clean Cu(111), reaction [CH3S]* + HfCl4 → Cl* + [CH3S]HfCl3 at a full inhibitor layer of methanethiol (bound by MeSH → CH3S* + ½ H2; 6.1 per nm²), less one molecule per cell,, 1.48 nm² cell by rev-vdW-DF2//r2SCAN+rVV10 (remark: not checked against measurements) → reaction energy (from the separated reactants to the separated products) 0.63 eV
Mo(110) with 0.9 Br/nm² on the terrace, etch step *MoBr2 + *Br → MoBr3(g) (the Mo is an adatom, and takes Br from the terrace), 1.12 nm² cell by r2SCAN+rVV10 (remark: not checked against measurements; other bonds change too) → reaction energy (to the adsorbed products, before desorption) 0.59 eV
elementary step *WI → *W + *I on the Si-terminated tetragonal WSi2(112) surface by r2SCAN+rVV10//rev-vdW-DF2 (remark: this method puts whole depositions too far uphill) → reaction energy (each species adsorbed separately) 1.07 eV
reaction Ru(C2H5)Cp(CO)2* → RuCp(CO)2* + C2H5* on Ru(0001) by optB88-vdW//rev-vdW-DF2 (remark: this method puts whole depositions too far uphill) → reaction energy (each species adsorbed separately) -1.01 eV
BHCl* dissociation to BH* + Cl* at the (111) surface of rhodium by rev-vdW-DF2 (remark: not checked against measurements) → reaction energy (each species adsorbed separately) -0.83 eV
amorphous SiO2 with 4.1 OH per nm², reaction C7H18NO2Si* + H* → C3H9N + C4H10O2Si* at a full inhibitor layer of (3-aminopropyl)triethoxysilane (bound by APTES + H* → SiC7H18NO2* + C2H6O; 1.4 per nm²), 1.45 nm² cell by r2SCAN+rVV10 (remark: this method missed its lab check on layers' densities and losses; one patch of a glass that a learned potential made; the slab has a lower form) → reaction energy (to the adsorbed products) 0.71 eV, reaction energy (to the separated products) 1.24 eV, desorption energy of the gaseous product 0.52 eV
clean W(110), reaction C5H13O2Si* + H2O → C5H14O3Si + H* at a full inhibitor layer of trimethoxy(propyl)silane (bound by Si(nPr)(OMe)3 → SiC5H13O2* + CH2O* + ½ H2; 2.0 per nm²), 1.48 nm² cell by r2SCAN+rVV10 (remark: this method missed its lab check on layers' densities and losses; other bonds change too; the reference surface relaxed to a lower form) → reaction energy (from the separated reactants to the adsorbed products) -0.54 eV, reaction energy (from the separated reactants to the separated products) 0.26 eV, desorption energy of the gaseous product 0.81 eV
reaction iPr-amd* → CH3CH(CH3)NC(CH2)NCH(CH3)CH3* + H* on Ni/Si-terminated NiSi(111), iPr-amd: N,N'-diisopropylacetamidinate by optB88-vdW//rev-vdW-DF2 (remark: not checked against measurements) → reaction energy (each species adsorbed separately) 0.18 eV
TiNF(a) → TiF(a) + N(a) step on the TiN(100) slab with a terminating layer of N and Ti atoms by RPBE//rev-vdW-DF2 (remark: this method puts whole depositions too far uphill) → reaction energy (each species adsorbed separately) 2.79 eV
the reaction TaCl5* → TaCl4* + Cl* on Al-terminated Al3Ta(110) by r2SCAN+rVV10//rev-vdW-DF2 (remark: this method puts whole depositions too far uphill; the program warned about an electronic state) → reaction energy (each species adsorbed separately) -0.86 eV
a-Al2O3 (7.2 OH/nm²), reaction [C5H7O2]* + Mo(PhEt)2 → [C5H7O2]Mo(PhEt)* + PhEt (Mo(PhEt)2 = bis(ethylbenzene)molybdenum) at a full inhibitor layer of acetylacetone (enol) (bound by Hacac + OH* → C5H7O2* + H2O; 3.6 per nm²), less one molecule per cell,, 1.11 nm² cell by optB88-vdW//r2SCAN+rVV10 (remark: not checked against measurements; one patch of a glass that a learned potential made; the slab has a lower form) → reaction energy (from the separated reactants to the adsorbed products) 0.14 eV, reaction energy (from the separated reactants to the separated products) 0.92 eV
otherwise unpassivated Si(001)-(2×1), reaction Si2H5* → SiH2* + SiH3* (decomposition of an adsorbed fragment; the group's SiH3 moves to a surface Si atom that is three or more bonds from its site, and its Si atom bonds to a surface Si atom that is bonded to its site) at neighbouring atoms of two dimers in one row (Si-Si2H5 and Si-H), 2.36 nm² cell by RPBE//r2SCAN+rVV10 (remark: not checked against measurements; a bare dimer is flat rather than buckled in some state; its electronic state is in doubt) → reaction energy (to the product, at the best site found) -0.71 eV
the reaction SiH2Cl2* → SiHCl2* + H* on Si-terminated PtSi(011) (axes b < a < c) by optB88-vdW//rev-vdW-DF2 (remark: not checked against measurements) → reaction energy (each species adsorbed separately) -1.26 eV
reaction Al(C2H5)(EtCp)* → Al(C2H5)* + (EtCp)* on Al/Ni-terminated NiAl(110) by optB88-vdW//rev-vdW-DF2 (remark: this method puts whole depositions too far uphill) → reaction energy (each species adsorbed separately) 0.15 eV
Hf(CH3)2(a) → Hf(CH2)(CH3)(a) + H(a) on HfN(100)-Hf/N by rev-vdW-DF2 (remark: this method puts whole depositions too far uphill; the program warned about an electronic state) → reaction energy (each species adsorbed separately) 0.13 eV
reaction Ir(acac)(CO)2* → Ir(CH3C(O)CC(CH3)O)(CO)2* + H* on Ir(111) precovered with 5.6 CO per nm², 1.61 nm² cell, acac: acetylacetonate by r2SCAN+rVV10//rev-vdW-DF2 (remark: this method puts whole depositions too far uphill) → reaction energy (each species adsorbed separately) -0.50 eV
Al(C2H5)3Cl(a) → Al(C2H5)3(a) + Cl(a) on RhAl(110)-Al/Rh by rev-vdW-DF2 (remark: this method puts whole depositions too far uphill) → reaction energy (each species adsorbed separately) -0.61 eV
H-covered GaN(0001), strained by +1.5% in its plane, reaction H* + H* → H2(g) (recombinative desorption) at two neighbouring top atoms (Ga-H and Ga-H), H on three top atoms in four, 1.08 nm² cell by rev-vdW-DF2//r2SCAN+rVV10 (remark: not checked against measurements) → reaction energy (to the separated products) 2.18 eV, reaction energy (to the adsorbed products, before desorption) 2.05 eV, desorption energy of the gaseous product 0.14 eV
surface reaction SiH2N(CH3)2(ad) → N(CH3)2(ad) + SiH2(ad) on Si-terminated MoSi2(10-11) (hexagonal phase) by r2SCAN+rVV10//rev-vdW-DF2 (remark: not checked against measurements; the surface itself rearranges) → reaction energy (each species adsorbed separately) -0.05 eV
phosphosilicate glass with one P to eight Si (modelled as Si32P4O74), reaction Si-O + HCl → Si-Cl + H-O of one molecule with one Si-O bond, at one 1.62 Å bond picked as typical, with the attacked Si bonded to 4 O, and the leaving O to 2 Si at an angle of 141° to the bond by PBE0-D3(BJ) on r2SCAN+rVV10 geometries (remark: the same calculation in r2SCAN+rVV10 missed its lab check on reaction energies; the glass is a bond-switching model; other bonds change too) → reaction energy (from the free gas and the empty glass, negative if favourable) 1.06 eV
Ti(N(CH3)2)2Cl2 + AlH(CH3)2 → Ti(N(CH3)2)2Cl + AlH(CH3)2Cl (all species adsorbed on γ-TiAl(110), Al termination) by r2SCAN+rVV10//rev-vdW-DF2 (remark: this method puts whole depositions too far uphill; a bond is so stretched that an adsorbate may be little more than its pieces; the slab's lower magnetic state isn't used) → reaction energy (each species adsorbed separately) 0.06 eV
hydroxylated ZrO2(-111) in the monoclinic phase, with 4.5 bridging OH/nm², reaction butanal → C4H8O* (in which its C bonds to the surface's O), 1.33 nm² cell by HSE06-D3(BJ)//r2SCAN+rVV10 (remark: not checked against measurements) → reaction energy (from the separated reactants to the adsorbed products) -1.54 eV
a-HfO2 (6.7 OH/nm²), reaction EtSH → SEt* + H* (by S-H scission; EtSH = ethanethiol), 1.19 nm² cell by optB88-vdW//r2SCAN+rVV10 (remark: not checked against measurements; one patch of a glass that a learned potential made; other bonds change too) → reaction energy (from the separated reactants to the adsorbed products, with the surface annealed) -0.79 eV
non-crystalline Si2N2O, reaction Si-O + NH3 → Si-NH2 + H-O of one molecule with one Si-O bond, at one 1.63 Å bond picked for a low transition state, with the attacked Si bonded to 3 O and 1 N, and the leaving O to 2 Si at an angle of 120° to the bond by r2SCAN+rVV10 (remark: this method missed its lab check on reaction energies; a learned potential made the glass; the attacked bond doesn't fully break) → reaction energy (from the free gas and the empty glass, negative if favourable) -0.35 eV